DFT results

* CaZn2TeO6 (R3): PBEsol B0 135 GPa
* magnesium palladium telluride MgPdTe (F-43m): PBEsol B0 85 GPa